Task: estimate the transition-state theory on rev-vdW-DF2//r2SCAN+rVV10 result for the reaction Mo(cht)(CO)2* + H2 → Mo(cht)(CO)2(H2) (which leaves the surface) on amorphous HfO$_{2}$ surface with 6.7 OH per nm², after dissociative adsorption Mo(cht)(CO)$_{3}$ → Mo(cht)(CO)$_{2}$* + CO (10 Pa gas pressure, 1.19 nm² cell) (remark: not checked against measurements; a higher saddle may lie on the way; one patch of a glass that a learned potential made; the precursor's own reaction is doubtful; the reference surface relaxed to a lower form; the surface rearranged as it relaxed).
Answer: log10 of the site-normalized net reaction rate in s⁻¹ at 150 °C, with competing channels neglected -5.2, log10 of the site-normalized net reaction rate in s⁻¹ at 250 °C, with competing channels neglected -3.6, log10 of the site-normalized net reaction rate in s⁻¹ at 350 °C, with competing channels neglected -2.5 and log10 of the site-normalized net reaction rate in s⁻¹ at 450 °C, with competing channels neglected -1.6

Task: estimate the transition-state theory on rev-vdW-DF2//r2SCAN+rVV10 result for the reaction Ru(tmm)(CO)3 → C7H5O3Ru* + H* (by C-H scission; Ru(tmm)(CO)3 = tricarbonyl(trimethylenemethane)ruthenium) at a full inhibitor layer of (3-aminopropyl)triethoxysilane (bound by APTES → SiC9H22NO3* + ½ H2; 1.3 per nm²) on clean (0001) facet of Ru (10 Pa gas pressure, 1.57 nm² cell) (remark: not checked against measurements; assumes that the H is carried off; with estimated vibrations).
Answer: log10 of the site-normalized net reaction rate in s⁻¹ at 150 °C, with competing channels neglected -1.5, log10 of the site-normalized net reaction rate in s⁻¹ at 250 °C, with competing channels neglected -1.5 and log10 of the site-normalized net reaction rate in s⁻¹ at 350 °C, with competing channels neglected -1.4